First-principles data

Compound  Symmetry  Case  Theory  Remark  Result
antiferrodistortive SrTiO3  -  H_i-Mg_Ti pair, charge -1, Cs symmetry, local vibrational mode: the 2nd highest of 3, a bend or wag of H across its bond to O  RPBE at r2SCAN's lattice  the perfect host has unstable modes in r2SCAN  wave number within the harmonic approximation 952 cm^-1
α-cristobalite SiO2(101) surface with 4.9 single silanol groups per nm²  -  band of the wag of CH2 bonded to C and Mo (mixed with the rock of CH3 bonded to C; one mode per cell) at the reacting site after the step O-MoCl4* + AlEt3 → O-MoEtCl3* + AlEt2Cl (earlier: MoCl5 binds at O-H and loses Cl as HCl), 1.6 nm² cell  rev-vdW-DF2  such values missed their lab check in r2SCAN+rVV10; the product may have lower forms  wave number (harmonic) 1134 cm^-1
wurtzite GaN  -  Be_Ga-As_N pair, charge +1, Cs symmetry, local vibrational mode: the highest of 7  DFT-r2SCAN  the structure may be metastable in r2SCAN; the structure changed as it relaxed; may lie within the host's longitudinal optical band  wave number within the harmonic approximation 764 cm^-1
amorphous InGaZnO4 surface carrying 6.9 × 10¹⁴ OH/cm²  -  band of the bend of OH bonded to Al and Zn (the lower in wavenumber of 2 such; one mode per cell) at the reacting site after the step O-AlCl2* + H2O → O-AlCl(OH)* + HCl (earlier: AlCl3 monomer binds at O-H and loses Cl as HCl), 1.2 nm² cell  rev-vdW-DF2  such values missed their lab check in r2SCAN+rVV10; one small patch, and a learned potential made the glass; the product may have lower forms  wave number (harmonic) 473 cm^-1
wurtzite ZnO  -  S_O-Ag_Zn pair, charge 0, nearly C3v symmetry, local vibrational mode: the 3rd highest of 3, in a phonon gap  DFT-r2SCAN  its lab check passed, but had no case like this  wave number within the harmonic approximation 341 cm^-1; harmonic wavenumber ω for the ³⁴S-labeled defect (³⁴S replacing its own ³²S) 333 cm^-1
pristine Mo(110) slab  -  gain peak (mostly the Si-H stretch of SiH bonded to four Mo) in the infrared difference spectrum (after less before, reacting groups only, field normal to the surface, 20 cm-1 line width) of the step SiH2* → SiH* + H* (earlier: SiH4 dissociates at its bond to H, then the fragment gives H to the face), 1.1 nm² cell  r2SCAN+rVV10  such values missed their lab check in r2SCAN+rVV10; the product may have lower forms  wave number (harmonic) 2156 cm^-1
hydroxylated (-111) surface of monoclinic ZrO2 with 4.5 bridging OH groups per nm²  -  band of the bend of OH bonded to Hf and two Zr (the higher in wavenumber of 2 such; one mode per cell) at the reacting site before the step O-H* + O-HfCl3* → (O)2HfCl2* + HCl (earlier: HfCl4 binds at O-H and loses Cl as HCl), 1.3 nm² cell  DFT-PBEsol  such values missed their lab check in r2SCAN+rVV10  wave number (harmonic) 838 cm^-1
2H-MoS2  P6_3/mmc  O_S-F_S pair, 2H polytype, at the measured lattice, charge 0, Cs symmetry, local vibrational mode: the highest of 4  DFT-HSE06  -  wave number within the harmonic approximation 546 cm^-1